Simulation summary

* cubic ZrP2O7 in Pa-3: DFT-PBE a-axis lattice constant 8.524 Å; vs observed: a = 8.206 Å (cubic)